compound, case, functional, remark, result
reduced-density amorphous InGaZnO4 (ρ = 4.75 g cm⁻³), "In atom (bonded to 4 O; to 5 O without the defect; 2.65 Å from the defect) at an O vacancy holding one H (charge +1; as H on metal; the missing O was bonded to 2 In, 1 Ga and 1 Zn; nearest metals Zn at 2.1 Å, Ga at 2.2 Å, In at 2.6 Å, In at 2.7 Å and Ga at 3.3 Å)", HSE06 on r2SCAN geometries, "such values missed their lab check, which had only other elements; a learned potential made the glass", ¹¹⁵In nuclear quadrupole coupling constant (C_Q) 430 MHz
amorphous In2O3, "In atom (bonded to 4 O; 2.96 Å from the defect) at an O vacancy (charge +2; the missing O was bonded to 4 In; nearest metals In at 2.1 Å, In at 2.2 Å, In at 2.9 Å, In at 3.0 Å and In at 3.9 Å)", HSE06 on r2SCAN geometries, "such values missed their lab check, which had only other elements; a learned potential made the glass", ¹¹⁵In nuclear quadrupole coupling constant (C_Q) -312 MHz
a-In-Ga-O (cation ratio In:Ga = 1:1), "In atom (bonded to 5 O at 2.06 to 2.22 Å), melt-quench model no. 1, without defects", r2SCAN with semicore states, "such values missed their lab check, which had only other elements; a learned potential made the glass", ¹¹⁵In nuclear quadrupole coupling constant (C_Q) 87 MHz
amorphous In-Ga-Zn oxide (In:Ga:Zn = 2:1:2), "In atom (bonded to 5 O; 3.86 Å from the defect) at interstitial H (charge +1; as a hydroxyl; nearest metals In at 2.6 Å, Zn at 2.7 Å, In at 2.7 Å, In at 2.7 Å and In at 2.8 Å)", r²SCAN, "such values missed their lab check, which had only other elements; a learned potential made the glass", ¹¹⁵In nuclear quadrupole coupling constant (C_Q) 164 MHz; asymmetry parameter η of the electric field gradient tensor 0.39
amorphous In-Ga-Zn oxide (In:Ga:Zn = 10:1:1), "In atom (bonded to 6 O; to 5 O without the defect; 3.14 Å from the defect) at interstitial H (charge -1; as a hydroxyl; nearest metals In at 2.4 Å, In at 2.5 Å, In at 2.5 Å, In at 2.6 Å and In at 3.1 Å)", LAK on r2SCAN geometries, "such values missed their lab check, which had only other elements; a learned potential made the glass; it may ionize in a larger cell; metals trap two of the electrons, and in HSE06 such forms are almost never as stable as charge +1; includes a lasting rearrangement of the glass; the sign means little, as η is near 1", ¹¹⁵In nuclear quadrupole coupling constant (C_Q) -222 MHz
amorphous indium gallium zinc oxide with an atomic ratio of In:Ga:Zn = 2:3:1, "In atom (bonded to 6 O; 2.52 Å from the defect) at an O vacancy (charge +2; the missing O was bonded to 2 In, 1 Ga and 1 Zn; nearest metals Ga at 1.7 Å, Zn at 2.1 Å, In at 2.4 Å, In at 2.5 Å and In at 3.5 Å)", r²SCAN, "such values missed their lab check, which had only other elements; a learned potential made the glass; includes a lasting rearrangement of the glass", ¹¹⁵In nuclear quadrupole coupling constant (C_Q) 116 MHz; asymmetry parameter η of the electric field gradient tensor 0.68
amorphous indium gallium zinc oxide with an atomic ratio of In:Ga:Zn = 3:1:1, "In atom (bonded to 6 O; 3.75 Å from the defect) at an O vacancy holding one H (charge -1; as H on metal; the missing O was bonded to 2 In and 2 Zn; nearest metals Zn at 2.0 Å, In at 2.3 Å, In at 2.4 Å, Ga at 2.5 Å and Zn at 2.6 Å)", r²SCAN, "such values missed their lab check, which had only other elements; a learned potential made the glass; it may ionize in a larger cell; metals trap two of the electrons, and in HSE06 such forms are almost never as stable as charge +1", ¹¹⁵In nuclear quadrupole coupling constant (C_Q) -190 MHz; asymmetry parameter η of the electric field gradient tensor 0.56
amorphous indium gallium zinc oxide with an atomic ratio of In:Ga:Zn = 5:1:3, "In atom (bonded to 5 O; 2.89 Å from the defect) at interstitial H (charge +1; as a hydroxyl; nearest metals Zn at 2.4 Å, In at 2.7 Å, In at 2.9 Å, In at 2.9 Å and In at 2.9 Å)", HSE06 on r2SCAN geometries, "such values missed their lab check, which had only other elements; a learned potential made the glass; includes a lasting rearrangement of the glass", ¹¹⁵In nuclear quadrupole coupling constant (C_Q) -229 MHz
a-In-Ga-O (cation ratio In:Ga = 3:1), "In atom (bonded to 5 O; to 6 O without the defect; 2.63 Å from the defect) at interstitial H (charge +1; as a hydroxyl; nearest metals In at 2.6 Å, In at 2.7 Å, In at 2.8 Å, In at 2.9 Å and In at 3.0 Å)", HSE06 on r2SCAN geometries, "such values missed their lab check, which had only other elements; a learned potential made the glass; includes a lasting rearrangement of the glass", ¹¹⁵In nuclear quadrupole coupling constant (C_Q) 235 MHz
amorphous In-Zn oxide (In:Zn = 5:1), "In atom (with a share of the trapped electrons; neighbours O at 2.19, 2.24, 2.27, 2.29 and 2.40 Å; nearest metal In at 2.99 Å; 2.01 Å from the defect) at an O vacancy (charge 0; the missing O was bonded to 4 In; nearest metals In at 1.8 Å, In at 2.0 Å, In at 2.8 Å, In at 2.8 Å and In at 3.7 Å)", HSE06 on r2SCAN geometries, "such values missed their lab check, which had only other elements; a learned potential made the glass; the structure isn't a minimum in HSE06; it may ionize in a larger cell; includes a lasting rearrangement of the glass", ¹¹⁵In nuclear quadrupole coupling constant (C_Q) -212 MHz; asymmetry parameter η of the electric field gradient tensor 0.42
amorphous indium gallium zinc oxide with an atomic ratio of In:Ga:Zn = 2:1:1, "In atom (bonded to 5 O; 3.63 Å from the defect) at an O vacancy (charge +2; the missing O was bonded to 1 In and 2 Ga; nearest metals In at 2.1 Å, Ga at 2.6 Å, Ga at 2.7 Å, Zn at 3.2 Å and In at 3.3 Å)", HSE06 on r2SCAN geometries, "such values missed their lab check, which had only other elements; a learned potential made the glass", ¹¹⁵In nuclear quadrupole coupling constant (C_Q) 261 MHz
a-In-Zn-O (cation ratio In:Zn = 1:3), "In atom (bonded to 6 O at 2.12 to 2.40 Å), melt-quench model no. 1, without defects", LAK on r2SCAN geometries, "such values missed their lab check, which had only other elements; a learned potential made the glass", ¹¹⁵In nuclear quadrupole coupling constant (C_Q) -226 MHz